Simulation summary

When a freestanding sheet of Be1 C1 S1 Si1 (2L, θ = 180°, S atop C) is calculated with PBE+D3, the binding energy of the two layers is 0.274 J/m².

When C1 Hf1 N1 Zr1 [#156] (SL with (m, n) = (1, 1)) is calculated with r²SCAN, the density of states within about 0.4 eV of the Fermi level is 0.297 states/eV per atom.

When ordered SnS$_{0.25}$Se$_{0.75}$ [#6] is calculated with DFT-LDA, the mean electron effective mass is 0.15 m_e.

When Fe2 Ni1 Pt1 [#123] (SL with (m, n) = (2, 2)) is calculated with RPBE (remark: doubtful: it includes the strain energy of another functional's geometry), the formation energy is -0.13 eV/atom.